Relaxed structures from a DFT study of interstitial O near the interface of SiO2 on the polar faces of 4H-SiC (model 3)

They can include metastable forms and reference structures, such as a clean host or a free molecule. Learned potentials proposed many of the starting structures, and made any amorphous part.

A periodic cell (C91H8O63Si119, charge +2), relaxed in r2SCAN:
281
Lattice="11.0972 0 0 -0.4268 11.089 0 -0.2774 0.1456 26.3739" pbc="T T T"
C 4.131 4.498 0.595
C 3.28 7.485 0.578
C 0.046 0.054 0.736
C 8.037 0.789 0.659
C 5.035 1.526 0.685
C 1.966 2.185 0.738
C 10.135 3.013 0.715
C 7.141 3.765 0.664
C 1.161 5.222 0.732
C 6.318 6.71 0.747
C 5.514 9.646 0.663
C 9.304 5.966 0.784
C 0.339 8.173 0.778
C 8.514 8.987 0.81
C 2.422 10.41 0.831
Si 3.723 2.754 1.214
Si 2.873 5.74 1.247
Si 9.778 1.263 1.252
Si 6.744 2.028 1.289
Si 0.732 3.498 1.315
Si 8.854 4.242 1.302
Si 5.856 4.982 1.286
Si -0.098 6.456 1.349
Si 8.035 7.205 1.323
Si 5.018 7.942 1.282
Si 4.196 10.884 1.262
Si 2.036 8.657 1.356
Si 10.235 9.447 1.386
Si 7.177 10.186 1.353
Si 1.631 0.545 1.603
C 9.735 1.276 3.188
C 6.733 2.022 3.188
C 3.73 2.761 3.153
C 0.753 3.498 3.217
C 8.86 4.236 3.205
C 5.866 4.98 3.185
C 2.891 5.729 3.169
C -0.09 6.458 3.241
C 8.022 7.216 3.217
C 5.016 7.94 3.188
C 7.17 10.163 3.232
C 4.176 10.887 3.188
C 2.047 8.663 3.25
C 10.183 9.424 3.272
C 1.621 0.543 3.399
Si 6.306 0.299 3.828
Si 8.445 2.508 3.815
Si 5.443 3.255 3.799
Si 2.465 3.999 3.807
Si 10.57 4.735 3.839
Si 7.582 5.475 3.816
Si 4.59 6.214 3.812
Si 6.729 8.431 3.829
Si 3.75 9.167 3.841
Si 3.352 1.048 3.863
Si 0.317 1.792 3.884
Si 1.617 6.941 3.852
Si 9.731 7.694 3.857
Si 0.775 9.883 3.921
Si 8.886 10.652 3.85
C 6.308 0.295 5.733
C 8.443 2.51 5.728
C 5.449 3.255 5.713
C 2.469 3.997 5.726
C 10.576 4.737 5.745
C 7.583 5.474 5.727
C 4.594 6.214 5.723
C 6.729 8.425 5.736
C 3.749 9.17 5.75
C 3.339 1.044 5.762
C 0.327 1.785 5.775
C 1.618 6.946 5.758
C 9.725 7.69 5.76
C 0.77 9.896 5.802
C 8.876 10.646 5.754
Si 6.73 2.023 6.328
Si 8.868 4.242 6.335
Si 5.873 4.982 6.33
Si 7.162 10.148 6.346
Si 1.621 0.548 6.372
Si 9.719 1.283 6.361
Si 3.749 2.772 6.351
Si 0.762 3.512 6.361
Si 2.895 5.717 6.358
Si -0.09 6.461 6.369
Si 8.014 7.196 6.351
Si 5.022 7.933 6.354
Si 2.049 8.665 6.388
Si 10.153 9.41 6.381
Si 4.18 10.892 6.363
C 6.727 2.022 8.233
C 8.872 4.246 8.238
C 5.871 4.981 8.237
C 7.161 10.141 8.247
C 1.618 0.547 8.276
C 9.722 1.279 8.258
C 3.742 2.771 8.256
C 0.763 3.513 8.265
C 2.893 5.719 8.265
C -0.085 6.468 8.277
C 8.02 7.198 8.258
C 5.018 7.927 8.26
C 2.044 8.669 8.291
C 10.156 9.412 8.28
C 4.173 10.888 8.262
Si 8.008 0.78 8.835
Si 7.16 3.755 8.823
Si 5.014 1.53 8.852
Si 2.037 2.276 8.882
Si 10.149 3.009 8.852
Si 4.165 4.492 8.879
Si 1.19 5.237 8.897
Si 9.308 5.971 8.868
Si 6.31 6.704 8.861
Si 3.313 7.434 8.909
Si 0.338 8.19 8.924
Si 8.454 8.923 8.885
Si 5.452 9.649 8.869
Si 2.467 10.395 8.896
Si -0.518 11.134 8.883
C 8.001 0.774 10.736
C 7.163 3.755 10.722
C 5.003 1.53 10.769
C 2.025 2.279 10.795
C 10.141 3.002 10.759
C 4.162 4.49 10.803
C 1.186 5.239 10.811
C 9.323 5.977 10.785
C 6.32 6.704 10.765
C 3.304 7.428 10.833
C 8.466 8.928 10.798
C 5.45 9.64 10.77
C 2.467 10.399 10.804
C -0.514 11.133 10.8
C 0.343 8.202 10.86
Si 9.71 1.26 11.32
Si 6.725 2.025 11.257
Si 8.871 4.254 11.313
Si 5.887 4.985 11.338
Si 1.618 0.547 11.411
Si 3.721 2.766 11.396
Si 0.743 3.521 11.393
Si 8.035 7.2 11.382
Si 5.02 7.91 11.394
Si 7.157 10.133 11.369
Si 4.179 10.874 11.383
Si 2.877 5.706 11.478
Si -0.071 6.475 11.463
Si 2.056 8.69 11.485
Si 10.161 9.429 11.488
C 6.731 2.028 13.185
C 5.897 4.972 13.242
C 1.613 0.576 13.302
C 9.682 1.242 13.26
C 0.699 3.52 13.277
C 8.862 4.257 13.257
C 8.05 7.197 13.259
C 5.031 7.871 13.279
C 7.146 10.125 13.256
C 4.202 10.881 13.275
C 3.716 2.753 13.361
C -0.061 6.483 13.389
C 2.088 8.718 13.428
Si 8.451 2.525 13.492
C 2.869 5.674 13.456
C 10.171 9.463 13.466
Si 5.436 3.26 13.678
Si 6.323 0.296 13.809
Si 0.282 1.791 13.822
Si 6.741 8.373 13.831
Si 3.345 0.993 13.903
Si 10.544 4.765 13.936
Si 7.592 5.501 13.876
Si 4.617 6.151 13.937
Si 2.359 3.924 14.035
Si 9.726 7.7 13.996
Si 3.857 9.155 13.975
Si 8.792 10.631 13.988
Si 1.65 7.001 14.058
Si 0.819 9.986 14.068
O 6.469 0.574 15.413
O 0.061 1.867 15.423
H 7.602 5.49 15.35
O 3.429 0.864 15.527
O 10.242 4.817 15.546
O 4.849 5.894 15.54
H 9.641 7.643 15.474
O 6.72 8.25 15.453
C 6 3.224 15.557
O 4.253 9.165 15.596
O 8.481 10.721 15.614
O 2.05 3.602 15.654
O 1.76 7.202 15.687
O 1.038 10.245 15.701
O 6.762 3.331 16.369
Si 0.99 2.628 16.516
Si 5.575 8.752 16.496
Si 7.148 11.111 16.485
Si 2.418 0.161 16.602
Si 10.514 4.873 17.148
Si 4.699 6.073 17.152
O 1.69 1.431 17.315
Si 1.845 6.774 17.257
O 6.345 9.944 17.274
O 7.925 1.211 17.491
O -0.01 3.402 17.514
O 0.602 5.848 17.521
O 3.161 5.896 17.518
O 5.214 7.564 17.516
O 2.746 10.537 17.814
O 5.493 4.922 17.921
O 9.316 5.485 18.039
O 1.798 7.884 18.415
Si 7.606 1.665 19.007
O 7.016 3.17 19.054
Si 5.719 4.106 19.309
O 10.495 7.64 19.432
Si 2.583 10.527 19.441
Si 9.615 6.26 19.476
O 6.538 0.656 19.698
O 4.451 3.173 19.663
Si 0.889 8.23 19.736
O 9.008 1.619 19.801
O 1.146 9.842 19.83
O 3.83 9.604 19.923
O 8.158 6.656 20.021
O 3.064 0.937 20.059
O 10.418 5.153 20.36
O 5.994 5.189 20.463
O 5.865 7.851 20.499
Si 3.837 2.165 20.794
Si 6.772 6.56 20.84
Si 4.771 8.916 21.051
O 1.352 7.628 21.171
Si 6.282 0.577 21.319
Si 9.057 1.692 21.416
O 5.027 1.521 21.683
O 2.911 3.026 21.785
Si 10.35 4.489 21.838
O 5.583 10.136 21.763
O 9.391 3.195 21.858
O 10.14 0.661 22.006
O 7.607 1.218 21.991
O 3.809 8.107 22.05
O 2.769 5.684 22.088
Si 2.457 7.263 22.304
O 7.127 6.46 22.414
O 0.682 4.12 22.462
Si 2.283 4.241 22.642
O 9.652 5.59 22.77
O 8.749 9.632 23.251
Si 9.515 11.05 23.443
Si 8.278 6.021 23.454
O 2.011 7.591 23.863
O -0.112 11.008 24.107
O 2.705 4.19 24.22
O 8.698 7.285 24.35
Si 8.072 8.745 24.424
O 9.045 0.832 24.46
O 7.786 4.912 24.492
O 6.465 8.613 24.521
O 5.288 4.136 24.596
O 7.151 2.43 24.653
O 4.086 6.408 24.747
O 3.968 9.112 24.674
O 5.97 11.102 24.652
Si 3.174 7.733 25.04
Si 3.926 4.826 25.098
Si 7.603 0.99 25.175
Si 6.768 3.879 25.181
Si 5.394 9.673 25.177
Si 0.836 0.389 25.55
O 1.374 1.964 25.694
O 8.544 9.461 25.789
O 1.757 10.544 25.781
H 4.765 1.654 25.96
H 9.891 3.183 25.989
H 0.831 5.363 26.006
H 6.057 6.854 26.025
H 9.064 6.127 26.07
H 0.062 8.328 26.053

A periodic cell (C91H8O63Si119, charge +1, net moment 1 μB), relaxed in r2SCAN:
281
Lattice="11.0972 0 0 -0.4268 11.089 0 -0.2774 0.1456 26.3739" pbc="T T T"
C 4.121 4.5 0.597
C 3.271 7.488 0.582
C 0.036 0.056 0.741
C 8.029 0.792 0.664
C 5.027 1.529 0.69
C 1.956 2.187 0.743
C 10.127 3.016 0.72
C 7.132 3.767 0.669
C 1.152 5.225 0.736
C 5.505 9.648 0.668
C 9.295 5.971 0.785
C 6.309 6.712 0.751
C 0.33 8.176 0.783
C 8.506 8.986 0.812
C 2.413 10.413 0.835
Si 3.713 2.756 1.222
Si 9.769 1.266 1.261
Si 6.735 2.031 1.297
Si 0.723 3.501 1.323
Si 8.846 4.246 1.309
Si 5.847 4.984 1.293
Si 2.864 5.743 1.254
Si 8.026 7.207 1.331
Si 5.009 7.944 1.289
Si 4.187 10.887 1.27
Si -0.107 6.46 1.356
Si 2.027 8.66 1.363
Si 10.226 9.45 1.394
Si 7.17 10.188 1.358
Si 1.622 0.548 1.61
C 9.727 1.28 3.192
C 6.724 2.025 3.192
C 3.72 2.764 3.158
C 0.744 3.502 3.222
C 8.852 4.239 3.209
C 5.856 4.983 3.188
C 2.882 5.732 3.172
C -0.099 6.462 3.245
C 8.014 7.219 3.222
C 5.007 7.943 3.191
C 7.162 10.166 3.234
C 4.167 10.891 3.191
C 2.038 8.667 3.254
C 10.174 9.428 3.276
C 1.612 0.547 3.403
Si 6.298 0.302 3.836
Si 8.436 2.512 3.825
Si 5.434 3.259 3.808
Si 2.456 4.003 3.817
Si 10.562 4.738 3.849
Si 7.574 5.478 3.826
Si 4.581 6.217 3.821
Si 6.721 8.434 3.837
Si 3.741 9.171 3.849
Si 3.343 1.051 3.873
Si 0.308 1.796 3.894
Si 1.609 6.945 3.861
Si 9.723 7.698 3.867
Si 0.766 9.888 3.93
Si 8.877 10.656 3.859
C 6.299 0.299 5.735
C 8.434 2.515 5.732
C 5.44 3.259 5.716
C 2.459 4.001 5.731
C 7.575 5.477 5.73
C 4.585 6.217 5.726
C 6.721 8.429 5.738
C 3.329 1.049 5.766
C 0.318 1.79 5.78
C 10.568 4.741 5.751
C 1.61 6.951 5.761
C 9.717 7.696 5.764
C 3.74 9.175 5.752
C 0.762 9.902 5.807
C 8.868 10.651 5.758
Si 6.721 2.027 6.341
Si 8.86 4.245 6.349
Si 5.864 4.985 6.341
Si 1.611 0.555 6.388
Si 9.711 1.289 6.373
Si 3.74 2.777 6.362
Si 0.753 3.516 6.375
Si 2.887 5.721 6.368
Si -0.098 6.466 6.379
Si 8.006 7.201 6.361
Si 5.014 7.937 6.362
Si 2.041 8.67 6.398
Si 10.145 9.417 6.393
Si 7.154 10.153 6.354
Si 4.171 10.896 6.372
C 6.718 2.026 8.236
C 8.865 4.25 8.242
C 5.863 4.985 8.24
C 7.152 10.147 8.247
C 1.607 0.555 8.287
C 9.714 1.286 8.261
C 3.733 2.776 8.258
C 0.755 3.516 8.275
C 2.884 5.722 8.27
C -0.093 6.474 8.279
C 8.012 7.203 8.257
C 5.01 7.931 8.26
C 2.035 8.675 8.294
C 10.149 9.422 8.286
C 4.162 10.893 8.262
Si 8.003 0.786 8.849
Si 7.154 3.758 8.84
Si 10.993 0.058 8.906
Si 5.003 1.536 8.865
Si 2.033 2.284 8.903
Si 10.139 3.013 8.875
Si 4.158 4.494 8.893
Si 1.181 5.241 8.908
Si 9.299 5.975 8.88
Si 6.303 6.707 8.868
Si 3.304 7.439 8.916
Si 0.329 8.196 8.933
Si 8.445 8.929 8.89
Si 5.443 9.656 8.873
Si 2.457 10.401 8.906
C 7.996 0.779 10.733
C 7.157 3.757 10.725
C -0.107 0.065 10.82
C 4.993 1.533 10.764
C 2.029 2.289 10.816
C 10.132 3.009 10.774
C 4.157 4.494 10.809
C 1.176 5.244 10.814
C 9.314 5.98 10.782
C 6.313 6.707 10.761
C 3.294 7.433 10.833
C 8.459 8.934 10.793
C 5.441 9.647 10.765
C 2.453 10.405 10.809
C 0.333 8.209 10.862
Si 6.716 2.023 11.282
Si 1.606 0.558 11.427
Si 9.68 1.283 11.38
Si 3.735 2.774 11.433
Si 0.734 3.524 11.409
Si 8.861 4.257 11.352
Si 5.886 4.981 11.355
Si 8.029 7.206 11.377
Si 5.015 7.916 11.389
Si 7.151 10.143 11.365
Si 4.168 10.883 11.386
Si 2.868 5.707 11.48
Si -0.085 6.48 11.465
Si 2.046 8.695 11.491
Si 10.151 9.443 11.492
C 6.719 2.012 13.132
C 8.851 4.27 13.248
C 5.899 4.973 13.238
C 8.047 7.216 13.248
C 7.139 10.129 13.244
C 1.603 0.588 13.315
C 9.639 1.28 13.312
C 0.695 3.526 13.292
C 5.023 7.877 13.265
C 4.188 10.879 13.275
C 3.745 2.768 13.411
C 2.86 5.677 13.444
C -0.069 6.491 13.389
C 2.077 8.72 13.435
C 10.164 9.476 13.463
Si 8.371 2.563 13.714
Si 6.315 0.307 13.788
Si 0.257 1.799 13.839
Si 5.505 3.25 13.794
Si 6.734 8.382 13.816
Si 3.345 1.005 13.914
Si 10.523 4.771 13.931
Si 7.589 5.522 13.866
Si 4.615 6.149 13.906
Si 2.365 3.924 14.047
Si 9.717 7.713 13.988
Si 3.849 9.153 13.973
Si 8.781 10.646 13.987
Si 1.645 6.998 14.057
Si 0.809 9.995 14.07
H 7.578 5.538 15.342
O 6.442 0.501 15.406
O 0.064 1.874 15.446
O 6.708 8.246 15.438
O 3.422 0.849 15.535
O 7.699 2.938 15.485
O 4.803 5.931 15.508
H 9.631 7.654 15.467
C 6.503 3.168 15.551
O 10.256 4.831 15.552
O 4.231 9.129 15.601
O 8.466 10.675 15.616
O 2.044 3.618 15.672
O 1.766 7.176 15.693
O 1.021 10.244 15.711
Si 0.996 2.637 16.529
Si 5.559 8.714 16.49
Si 7.125 11.054 16.475
Si 2.408 0.161 16.603
Si 10.521 4.878 17.149
Si 4.704 6.032 17.112
O 1.692 1.433 17.328
Si 1.865 6.753 17.261
O 6.323 9.899 17.287
O 7.929 1.132 17.494
O -0.006 3.409 17.532
O 0.607 5.851 17.549
O 3.175 5.867 17.538
O 5.228 7.515 17.513
O 5.524 4.847 17.806
O 2.744 10.533 17.812
O 9.322 5.497 18.041
O 1.827 7.873 18.418
Si 7.615 1.635 18.98
O 7.054 3.148 18.982
Si 5.752 4.078 19.214
O 10.512 7.656 19.424
Si 2.597 10.53 19.433
Si 9.631 6.278 19.466
O 4.491 3.156 19.633
O 6.535 0.659 19.704
Si 0.911 8.231 19.726
O 9.01 1.591 19.794
O 1.164 9.842 19.833
O 3.844 9.608 19.923
O 8.184 6.691 20.026
O 3.08 0.939 20.059
O 6.018 5.193 20.348
O 10.429 5.176 20.363
O 5.871 7.849 20.512
Si 3.861 2.173 20.772
Si 6.779 6.545 20.802
Si 4.781 8.921 21.052
O 1.358 7.631 21.171
Si 6.287 0.584 21.321
Si 9.061 1.687 21.403
O 5.034 1.529 21.688
O 2.934 3.049 21.753
O 9.405 3.193 21.83
Si 10.36 4.49 21.827
O 5.59 10.14 21.768
O 10.141 0.663 22.013
O 7.613 1.223 21.994
O 2.782 5.696 22.09
O 3.812 8.122 22.056
Si 2.463 7.273 22.303
O 0.696 4.12 22.446
O 7.111 6.384 22.381
Si 2.297 4.247 22.626
O 9.656 5.569 22.781
O 8.735 9.639 23.253
Si 8.266 5.998 23.436
Si 9.505 11.054 23.448
O 2.008 7.597 23.862
O -0.123 11.007 24.115
O 2.71 4.186 24.207
O 8.671 7.281 24.314
Si 8.057 8.742 24.419
O 9.037 0.835 24.467
O 7.786 4.907 24.499
O 6.45 8.615 24.52
O 5.286 4.144 24.6
O 7.139 2.43 24.658
O 3.957 9.116 24.681
O 5.964 11.103 24.657
O 4.076 6.411 24.752
Si 3.165 7.736 25.045
Si 3.92 4.827 25.1
Si 7.595 0.993 25.183
Si 6.763 3.88 25.189
Si 5.384 9.675 25.183
Si 0.825 0.392 25.557
O 1.363 1.967 25.697
O 8.539 9.444 25.787
O 1.748 10.548 25.785
H 4.757 1.657 25.965
H 9.883 3.186 25.995
H 0.821 5.365 26.01
H 6.05 6.857 26.03
H 9.054 6.131 26.07
H 0.053 8.333 26.058

A periodic cell (C91H8O63Si119, charge +1, net moment 1 μB), relaxed in r2SCAN:
281
Lattice="11.0972 0 0 -0.4268 11.089 0 -0.2774 0.1456 26.3739" pbc="T T T"
C 4.124 4.504 0.592
C 3.272 7.493 0.575
C 0.033 0.054 0.734
C 8.027 0.792 0.66
C 5.028 1.532 0.683
C 1.962 2.177 0.726
C 10.129 3.013 0.714
C 7.134 3.769 0.663
C 1.156 5.221 0.728
C 6.31 6.714 0.744
C 5.506 9.651 0.663
C 9.297 5.969 0.778
C 0.331 8.176 0.773
C 8.505 8.986 0.803
C 2.416 10.423 0.817
Si 3.72 2.764 1.221
Si 9.761 1.267 1.263
Si 6.737 2.035 1.296
Si 0.717 3.505 1.327
Si 8.844 4.247 1.308
Si 5.849 4.987 1.291
Si 2.866 5.746 1.254
Si 8.025 7.208 1.327
Si 5.01 7.947 1.287
Si 4.193 10.892 1.271
Si -0.109 6.458 1.353
Si 2.022 8.658 1.362
Si 10.22 9.446 1.393
Si 7.168 10.189 1.357
Si 1.608 0.545 1.614
C 3.722 2.764 3.15
C 9.729 1.277 3.188
C 6.727 2.024 3.186
C 0.749 3.498 3.215
C 8.856 4.238 3.202
C 5.859 4.983 3.182
C 2.885 5.734 3.166
C -0.096 6.461 3.236
C 8.016 7.218 3.215
C 5.01 7.944 3.185
C 2.04 8.672 3.245
C 7.165 10.165 3.229
C 4.169 10.892 3.186
C 10.177 9.427 3.269
C 1.613 0.545 3.399
Si 6.301 0.301 3.838
Si 8.437 2.512 3.828
Si 5.438 3.26 3.809
Si 2.46 4.005 3.819
Si 7.575 5.478 3.827
Si 4.585 6.219 3.821
Si 6.722 8.434 3.838
Si 3.745 9.172 3.85
Si 3.346 1.052 3.874
Si 0.307 1.795 3.899
Si 10.562 4.739 3.85
Si 1.61 6.946 3.86
Si 9.723 7.697 3.868
Si 0.765 9.887 3.937
Si 8.876 10.654 3.863
C 6.304 0.295 5.732
C 8.439 2.512 5.726
C 5.444 3.257 5.709
C 2.465 4 5.723
C 10.575 4.739 5.743
C 7.58 5.476 5.723
C 4.589 6.217 5.718
C 6.724 8.428 5.733
C 3.742 9.175 5.745
C 3.333 1.046 5.76
C 0.322 1.788 5.777
C 1.613 6.952 5.752
C 9.722 7.694 5.757
C 0.763 9.901 5.807
C 8.871 10.648 5.755
Si 6.726 2.022 6.345
Si 5.869 4.984 6.344
Si 1.616 0.553 6.397
Si 9.715 1.284 6.38
Si 3.745 2.773 6.364
Si 0.761 3.514 6.38
Si 8.866 4.243 6.351
Si 2.892 5.721 6.368
Si -0.092 6.465 6.382
Si 8.011 7.2 6.362
Si 5.017 7.937 6.364
Si 2.046 8.67 6.403
Si 10.146 9.413 6.404
Si 7.159 10.149 6.365
Si 4.176 10.895 6.378
C 6.724 2.02 8.228
C 3.739 2.771 8.247
C 8.873 4.248 8.233
C 5.866 4.985 8.231
C 8.018 7.202 8.246
C 1.612 0.553 8.287
C 9.719 1.279 8.257
C 0.764 3.513 8.268
C 2.886 5.725 8.257
C -0.088 6.473 8.272
C 5.013 7.934 8.252
C 2.04 8.675 8.29
C 10.149 9.416 8.291
C 7.16 10.142 8.253
C 4.168 10.894 8.261
Si 7.158 3.752 8.839
Si 11 0.051 8.919
Si 8.009 0.783 8.865
Si 5.012 1.537 8.878
Si 2.045 2.281 8.915
Si 10.149 3.005 8.875
Si 4.155 4.489 8.885
Si 1.185 5.238 8.909
Si 9.303 5.976 8.882
Si 6.311 6.713 8.864
Si 3.311 7.437 8.919
Si 0.335 8.194 8.941
Si 8.448 8.916 8.915
Si 5.449 9.656 8.883
Si 2.465 10.4 8.914
C 8.002 0.775 10.741
C 7.158 3.759 10.706
C 6.318 6.72 10.739
C 5.005 1.538 10.768
C 2.046 2.287 10.82
C 10.146 2.996 10.756
C 4.143 4.491 10.776
C 1.178 5.242 10.806
C 9.317 5.979 10.77
C 3.301 7.433 10.828
C 8.46 8.908 10.827
C 5.447 9.651 10.767
C 2.464 10.404 10.806
C -0.525 11.143 10.82
C 0.341 8.207 10.858
Si 6.726 2.034 11.319
Si 8.869 4.249 11.333
Si 5.867 4.995 11.306
Si 1.617 0.556 11.434
Si 9.69 1.275 11.397
Si 0.741 3.518 11.412
Si 8.023 7.166 11.43
Si 5.023 7.922 11.393
Si 7.156 10.14 11.391
Si 4.178 10.893 11.398
Si 3.759 2.783 11.468
Si 2.87 5.705 11.478
Si -0.085 6.478 11.462
Si 2.053 8.697 11.494
Si 10.155 9.434 11.511
C 5.842 5.009 13.117
C 6.75 2.027 13.151
C 8.883 4.235 13.171
C 1.625 0.585 13.315
C 9.668 1.257 13.301
C 0.71 3.521 13.288
C 5.027 7.889 13.265
C 7.145 10.114 13.263
C 4.201 10.89 13.277
C 3.795 2.786 13.442
C 2.86 5.683 13.44
C -0.065 6.486 13.372
C 8.03 7.117 13.35
C 2.085 8.723 13.429
C 10.164 9.454 13.474
Si 6.329 0.337 13.801
Si 0.27 1.788 13.83
Si 8.419 2.545 13.794
Si 6.738 8.357 13.848
Si 3.371 1.027 13.924
Si 5.629 3.335 13.89
Si 10.513 4.765 13.901
Si 7.513 5.302 13.871
Si 4.621 6.154 13.877
Si 2.386 3.92 14.049
Si 1.64 6.999 14.041
Si 9.719 7.681 14.014
Si 3.857 9.168 13.971
Si 8.79 10.645 13.997
Si 0.815 9.993 14.072
C 7.021 3.902 15.289
O 6.42 0.513 15.417
O 0.09 1.859 15.437
O 8.043 2.938 15.381
O 3.423 0.849 15.545
O 10.238 4.879 15.521
O 4.843 5.938 15.489
H 9.696 7.651 15.495
O 6.697 8.239 15.47
O 4.223 9.144 15.601
O 8.46 10.695 15.623
O 2.042 3.633 15.675
O 1.725 7.194 15.677
O 1.019 10.245 15.713
H 6.725 4.202 16.286
Si 0.998 2.643 16.519
Si 5.547 8.745 16.502
Si 7.115 11.097 16.472
Si 2.4 0.17 16.603
Si 10.494 4.88 17.116
Si 4.675 6.061 17.091
Si 1.826 6.761 17.237
O 1.693 1.446 17.336
O 6.318 9.928 17.292
O 7.924 1.149 17.517
O -0.021 3.419 17.502
O 0.569 5.863 17.544
O 3.14 5.879 17.483
O 5.186 7.542 17.516
O 5.463 4.886 17.846
O 2.722 10.535 17.822
O 9.296 5.486 18.029
O 1.803 7.871 18.41
Si 7.588 1.667 18.982
O 7.004 3.173 18.989
Si 5.703 4.098 19.236
O 10.494 7.638 19.437
Si 2.574 10.526 19.437
Si 9.613 6.258 19.452
O 6.518 0.684 19.72
O 4.448 3.169 19.66
Si 0.893 8.22 19.72
O 8.976 1.649 19.814
O 1.146 9.83 19.845
O 3.825 9.608 19.929
O 8.166 6.665 20.025
O 3.059 0.929 20.08
O 5.981 5.198 20.385
O 10.406 5.151 20.355
O 5.868 7.861 20.511
Si 3.836 2.167 20.788
Si 6.763 6.549 20.804
Si 4.771 8.927 21.048
O 1.354 7.615 21.165
Si 6.269 0.594 21.33
Si 9.033 1.709 21.418
O 5.014 1.534 21.707
O 2.903 3.03 21.781
Si 10.344 4.498 21.831
O 5.573 10.148 21.774
O 9.385 3.203 21.885
O 10.125 0.678 22.008
O 7.596 1.222 22.019
O 2.786 5.689 22.097
O 3.811 8.117 22.058
Si 2.461 7.267 22.291
O 7.1 6.41 22.389
O 0.679 4.14 22.462
Si 2.281 4.247 22.631
O 9.65 5.599 22.77
O 8.732 9.641 23.249
Si 8.26 6.012 23.43
Si 9.497 11.059 23.434
O 2.007 7.592 23.858
O -0.127 11.008 24.107
O 2.698 4.193 24.218
O 8.664 7.284 24.327
Si 8.053 8.746 24.413
O 9.042 0.832 24.474
O 7.785 4.912 24.491
O 6.446 8.621 24.52
O 5.284 4.14 24.597
O 7.144 2.434 24.657
O 3.95 9.124 24.681
O 5.959 11.11 24.657
O 4.085 6.414 24.752
Si 3.167 7.735 25.032
Si 3.919 4.83 25.093
Si 7.595 0.995 25.177
Si 6.764 3.885 25.178
Si 5.38 9.681 25.176
Si 0.807 0.39 25.55
O 1.376 1.963 25.701
O 8.536 9.45 25.783
O 1.758 10.579 25.784
H 4.76 1.66 25.957
H 9.884 3.183 25.989
H 0.827 5.359 26.003
H 6.051 6.859 26.023
H 0.05 8.331 26.048
H 9.053 6.131 26.063
